Calculations on W5MoCr4 (P4/mmm) with DFT (r2SCAN) yield a bulk modulus of 291 GPa.
Calculations on Mg3V2O8 (Cmce) with DFT (r2SCAN) yield a bulk modulus of 121 GPa.
With DFT (r2SCAN), we obtain for La2RhIrIn4 (Amm2) a bulk modulus of 86 GPa.
With DFT (r2SCAN), we obtain for MgPdAgAl (F-43m) a bulk modulus of 114 GPa.
Calculations on Ti3Ru (Immm) with DFT (r2SCAN) yield a bulk modulus of 156 GPa.
Calculations on Pd3Pt2Cu (P4/mmm) with DFT (r2SCAN) yield a bulk modulus of 208 GPa.
With DFT (r2SCAN), we obtain for NbNi2Rh (P4/mmm) a bulk modulus of 242 GPa.
With DFT (r2SCAN), we obtain for ScZrZn6 (P-6m2) a bulk modulus of 100 GPa.
Calculations on SrRhIrAs2 (I-4m2) with DFT (r2SCAN) yield a bulk modulus of 94 GPa.
Calculations on TiCoSi (Pnma) with DFT (r2SCAN) yield a bulk modulus of 186 GPa.
Calculations on Pd2AuZn (P4/mmm) with DFT (r2SCAN) yield a bulk modulus of 163 GPa.
With r²SCAN+rVV10, we obtain for Mg(XeF2)2(AsF6)2 (Pbam) a bulk modulus of 16 GPa.
Calculations on CoAs2O6 (P-31m) with r²SCAN+U yield a bulk modulus of 169 GPa.
Calculations on La4SnBiO (Cmcm) with r²SCAN+rVV10 yield a bulk modulus of 59 GPa.
Calculations on CaLaMnNbO6 (Pc) with r²SCAN+U yield a bulk modulus of 150 GPa.
With DFT (r2SCAN), we obtain for Co3Ir2 (C2/m) a bulk modulus of 214 GPa.
With DFT (r2SCAN), we obtain for ScPtAl4Ge2 (R-3m) a bulk modulus of 97 GPa.
With DFT (r2SCAN), we obtain for CaNbRh2 (P4/mmm) a bulk modulus of 115 GPa.
With DFT (r2SCAN), we obtain for Ca4Y3ScSe8 (R-3m) a bulk modulus of 66 GPa.
Calculations on Hf2Ti3C4 (C2/m) with DFT (r2SCAN) yield a bulk modulus of 203 GPa.
Calculations on strontium orthogermanate (Pna21) with DFT (r2SCAN) yield a bulk modulus of 84 GPa.
With DFT (r2SCAN), we obtain for LaYPd4In2 (P-6m2) a bulk modulus of 98 GPa.
Calculations on Mg4AuIn2 (I4/mmm) with DFT (r2SCAN) yield a bulk modulus of 53 GPa.
Calculations on Hf3ZrPd2 (P4mm) with DFT (r2SCAN) yield a bulk modulus of 140 GPa.